When Cr47SnC48 (space group P-62m, #189) is calculated with r²SCAN, the net moment is 0.00 μB/atom.
When CaNi4Sb2 (space group I4/mcm, #140) is calculated with r²SCAN, the bulk modulus is 125 GPa.
When Pt2SeS (space group P-4m2, #115) is calculated with HSE, the theoretical least direct gap is 1.48 eV and the theoretical band gap with spin-orbit coupling is 1.39 eV.
We ran r2SCAN+rVV10 on Ti4In2CO (space group P-3m1, #164) and found that its density is 6.41 g/cm³, its energy above competing phases is 53 meV/atom, its cohesive energy is 5.58 eV/atom and its states at Fermi level is 0.45 per eV per atom.
When cubic perovskite BaSnO3 is calculated with r2SCAN+rVV10, the density is 7.23 g/cm³, the energy above competing phases is -41 meV/atom and the cohesive energy is 5.41 eV/atom. When it is measured, the density is 7.24 g/cm³.
We ran HSE on ZnInGaTe4 (space group I-4) and found that its theoretical band gap is 1.83 eV.
We ran r²SCAN on the (100) surface plane of spinel MnCr2O4 (remark: on (100), next to Cr) and found that its barrier to splitting adsorbed H2 in r2SCAN is 2.64 eV, its barrier to splitting gaseous H2 in r2SCAN is 2.47 eV, its energy of H2's fragments side by side in r2SCAN is 2.10 eV and its transition-state energy for splitting H2 in r2SCAN is 2.47 eV.
When La8V7WO32 (space group P1, #1) is calculated with GGA-PBEsol, the energy of formation is -3.02 eV/atom.
We ran r2SCAN, against HSE06's band edges on an O interstitial (O_i) in B1 ZnO and found that its defect's acceptor level, above the valence-band top is 2.64 eV and its defect's deepest level, from the nearer band edge is 0.10 eV.
When CuAlP2S6 (space group R3) is calculated with HSE06+D3, the theoretical least direct gap is 3.53 eV, the density is 3.04 g/cm³ and the energy above competing phases is 2 meV/atom.
When the (101) surface plane of AgCu16Mg8Ge7Te32 (space group I-42m, #121) is calculated with r2SCAN+rVV10, the surface energy is 0.55 J/m2.
We ran the study of adsorption in BEEF-vdW (on RPBE's structures) on the (10-1) surface plane of Cu6ZnAl3 (space group P2_1/m, #11) (slab: large) and found that its spread of the adsorption energy of S over BEEF-vdW's ensemble is 0.16 eV.